crystal, system, method, remark, energy referenced to the polar Pca21 structure [meV per formula unit]
"dysprosium-doped ZrO₂, antipolar orthorhombic phase (Pbca), 12.5% of cation sites doped, 3.12% of oxygen sites vacant as compensation", "zero stress, one Zr₂₈Dy₄O₆₂ special quasirandom structure (SQS)", LDA, not checked against measurements; a more distorted form of the stress-free polar phase is lower, -19.8
"O-deficient, Al-doped monoclinic Hf₀.₅Zr₀.₅O₂ (P21/c), 6.25% of cation sites holding Al and 1.56% of O sites empty for charge neutrality", "zero stress, one Hf₁₅Zr₁₅Al₂O₆₃ special quasirandom structure (SQS)", PBEsol, not checked against measurements, -50.6
"O-deficient antipolar orthorhombic (Pbca) HfO₂ with 4.69% of the O sites vacant, uncompensated", Hf₃₂O₆₁ cell at its equilibrium lattice parameters, HSE06 on r²SCAN+rVV10 geometries, not checked against measurements, -13.9
Lu/Ta co-doped orthorhombic Pbcn HfO₂ with 12.5% Lu and 12.5% Ta on the cation sites, "zero stress, one Hf₂₄Lu₄Ta₄O₆₄ special quasirandom structure (SQS)", LDA, not checked against measurements, 105.0
monoclinic (P21/c) Hf0.5Zr0.5O2 with Ga on 6.25% of the cation sites and compensating vacancies on 1.56% of the O sites, "stress-free, one quasi-random Hf15Zr15Ga2O63 cell", LDA, not checked against measurements, -37.3
"non-polar orthorhombic (Pbcn) HfO2 with Al on 12.5% of the cation sites and compensating vacancies on 3.12% of the O sites, with the dopants filling adjacent cation planes in turn, normal to the polar phase's b axis", Hf₂₈Al₄O₆₂ cell at its equilibrium lattice parameters, r²SCAN+rVV10, not checked against measurements, 62.2
tetragonal (P42/nmc) ZrO2 with Lu on 3.12% of the cation sites and Ta on 3.12% of the cation sites, "stress-free, one quasi-random Zr30LuTaO64 cell", HSE06 on r²SCAN+rVV10 geometries, the same calculation in r2SCAN+rVV10 missed its lab check, 31.0
antipolar orthorhombic (Pbca) ZrO2 with Yb on 12.5% of the cation sites and compensating vacancies on 3.12% of the O sites, "stress-free, one quasi-random Zr28Yb4O62 cell", HSE06 on r²SCAN+rVV10 geometries, not checked against measurements, -7.1
charge-compensated Ca-doped tetragonal Hf₀.₅Zr₀.₅O₂ (P42/nmc) with Ca on 6.25% of cation sites and vacancies on 3.12% of O sites, "zero stress, one Hf₁₅Zr₁₅Ca₂O₆₂ special quasirandom structure (SQS)", PBEsol, "the same calculation in r2SCAN+rVV10 missed its lab check; the tetragonal cell is distorted, and is tetragonal only on average", -19.0
"bismuth-doped ZrO₂, antipolar orthorhombic phase (Pbca), 6.25% of cation sites doped, 1.56% of oxygen sites vacant as compensation", "zero stress, one Zr₃₀Bi₂O₆₃ special quasirandom structure (SQS)", PBEsol, not checked against measurements, -5.5
"O-deficient, Fe-doped monoclinic Hf₀.₅Zr₀.₅O₂ (P21/c), 18.8% of cation sites holding Fe and 4.69% of O sites empty for charge neutrality", "zero stress, one Hf₁₃Zr₁₃Fe₆O₆₁ special quasirandom structure (SQS)", r²SCAN+rVV10, not checked against measurements; an electronic state is unsure, -53.3
"monoclinic ZrO₂, space group P21/c, with Te substituted on 3.12% of the cation sublattice", "zero stress, one Zr₃₁TeO₆₄ special quasirandom structure (SQS)", r²SCAN+rVV10, not checked against measurements, -35.0